According to DFT (PBE), zirconium disulfide (space group P4<sub>2</sub>/nmc, no. 137) has a min. optical phonon freq. at Γ (imag. as negative) of -63.28 cm^-1. According to DFT (PBEsol), MgFeAu (space group Amm2, no. 38) (at 5 GPa) has an electronic DOS g(E<sub>F</sub>) of 0.785 states/eV per atom, a DOS spin polarization near E<sub>F</sub> of -60.88 % and a largest local magnetic moment (spin contribution) of 2.659 Bohr magnetons. At the vdW-DF-C09 level, TaNbS<sub>3</sub>Se (space group P3m1, no. 156) shows a D(E) averaged from about 0.2 eV below to about 0.2 eV above E<sub>F</sub> of 0.838 states/eV per atom. At the PBE+U level, Mg<sub>2</sub>GdAg<sub>9</sub> (space group P6<sub>3</sub>/mmc, no. 194) shows a largest local magnetic moment (spin contribution) of 6.980 Bohr magnetons. At the DFT (PBEsol) level, Cu<sub>2</sub>NiBi (space group Fm-3m, no. 225) shows an average volume per atom of 14.9 A^3/atom. According to DFT (r2SCAN), scandium aluminate (space group R3m, no. 160) has an effective mass of electrons of 2.26 m_e. At the DFT (PBEsol) level, CoNiIn (space group P3m1, no. 156) (+3% biaxial strain in the (0001) plane) shows a D(E) averaged from about 0.2 eV below to about 0.2 eV above E<sub>F</sub> of 1.115 states/eV per atom, a DOS spin polarization near E<sub>F</sub> of -51.20 %, a largest local magnetic moment (spin contribution) of 1.078 Bohr magnetons, an energy relative to the unstrained structure of 22.83 meV atom⁻¹ and a mean in-plane stress σ<sub>∥</sub> (positive = tensile) of 8.857 GPa. At the PBE+D3(BJ) level, Mg<sub>2</sub>Zn<sub>3</sub>O<sub>5</sub> (space group Imm2, no. 44) (+2% uniaxial strain along [100]) shows an effective mass of electrons of 0.25 m_e. At the SCAN level, RuNiSi<sub>4</sub> (space group R-3m, no. 166) shows a D(E) averaged from about 0.2 eV below to about 0.2 eV above E<sub>F</sub> of 0.339 states/eV per atom. According to PBE+D3(BJ), Mo<sub>2</sub>SSe<sub>2</sub>Te (space group P3m1, no. 156) (-0.75% uniaxial strain along [0001]) has an average transverse strain of 0.050 %. According to DFT (PBE), Al3P2As (space group P3m1) (+0.5% uniaxial strain along [0001]) has an average volume per atom of 21.8 A^3/atom. At the r2SCAN+D4 level, MgZnCl<sub>4</sub> (space group C2/m, no. 12) (-0.8% biaxial strain in the (100) plane) (remark: doubtful) shows a hole effective mass m<sub>h</sub>* harmonically averaged over directions of 1.326 m_e. According to DFT (PBEsol), SnGeS<sub>4</sub> (space group Cmmm, no. 65) (remark: doubtful: it includes the strain energy of another functional's geometry) has a ΔE<sub>f</sub> of -0.16 eV/atom. At the DFT (PBEsol) level, InGaAl2Se6 (space group R3) shows a ΔE<sub>f</sub> of -0.62 eV/atom. At the PBE+D3(BJ) level, an atomically thin sheet of Sb<sub>2</sub>Se<sub>2</sub>Te (-1.6% biaxial strain in its plane) (remark: doubtful) shows an EA of 4.24 eV. According to DFT (PBE), BeZn<sub>2</sub> (space group Amm2, no. 38) has a unit-cell edge length a of 4.043 Å, a b of 2.667 Å, a c lattice constant of 14.08 Å, a ρ<sub>calc</sub> of 6.117 g/cm^3, a ⟨d<sub>NN</sub>⟩ of 2.522 Å and a d<sub>min</sub>(Zn–first shell) of 2.494 Å.